Calculated properties

crystal & symmetry & case & method & calculated energy band gap [eV] & lab value \\
\hline
MnF2 & P42/mnm & on the lattice of NiF2 & PBE & 1.99 & unstrained MnF2 (rutile, P42/mnm): band gap = 9.0 eV \\
PdAu & #74 & - & r²SCAN & 0.00 & - \\
Ta6GeSi & Pm-3 & +1% biaxial strain in the (001) plane & LDA & 0.00 & - \\
TlAlZr2O6 & Amm2 & - & PBE & 2.74 & - \\
GeS (germanium(II) sulfide) & #160 & +2% axial strain in the [0001] direction & WC & 0.31 & unstrained GeS (B16, Pnma): band gap = 1.77 eV \\
Mg₄Se₃S & #221 & [001]–[110] shear strain: +2.4% & PBE0@PBE & 3.33 & - \\
Ti₂W₅ & #69 & - & r²SCAN & 0.00 & - \\
HfZr₂GeO₈ & #115 & 12 GPa & PBEsol & 1.32 & - \\